DFT results

## diffusion of the pair of substitutional Si and a vacancy on Ni sites along the Σ5 (210)[001] symmetric tilt grain boundary in CsCl-type NiAl
RPBE results
remark: not checked against measurements; the defect's lowest form includes an antisite, and might come apart
E_seg relative to the same defect in bulk NiAl (negative = bound): -1.34 eV

## diffusion of the interstitial N along the coincidence interface of NiAl(110) with Si-terminated 3C-SiC(111), 10:14 lattice match, 10.9° rotation, strains of 1.4% and -0.6% in SiC
RPBE results
remark: the same calculation in r2SCAN missed its lab check; an idealized interface
E_seg relative to the same defect in bulk NiAl (negative = bound): -2.67 eV